Formula	System	Theory	Remark	Free energy difference at 25 °C between the two points that fix the ωB97M-V barrier (upper minus lower) [kJ/mol]
Ge(SiH₃)₂(OH)-GeH₃/F⁻ etch reaction (SiGe cluster model, Ge-Ge bond breaking, aqueous)	with 3 extra water molecules treated explicitly, 1 mol L⁻¹ etchant, direct pathway involving no adduct	B3LYP-D4/C-PCM	this method missed its lab check; ωB97M-V's barriers for Ge and SiGe are far above those from measured etch rates	133.9
aqueous cleavage of the Si-Si bond of Si(NH2)3-SiH3 (a cluster model of silicon-rich nitride) by HF	1 M etchant, 3 more waters treated explicitly, associative channel	B3LYP-D4/C-PCM	this method missed its lab check; probably overstates the barrier, as another protonated group would leave first	51.9
aqueous cleavage of the Si-F bond of Si(SiH3)3-F (a cluster model of silicon after a halogen's etch) by water (helped by F⁻)	1 M etchant, 3 more waters treated explicitly, associative channel	B3LYP-D4/C-PCM	this method missed its lab check	44.8
Ge–H bond-breaking reaction between the OH⁻ anion and the Ge model cluster GeH₂(GeH₃)-H with water as solvent	with 3 extra water molecules treated explicitly, 1 mol L⁻¹ etchant, direct pathway involving no adduct	B3LYP-D4/C-PCM	this method missed its lab check; rough, as its top isn't a saddle; ωB97M-V's barriers for Ge and SiGe are far above those from measured etch rates	145.0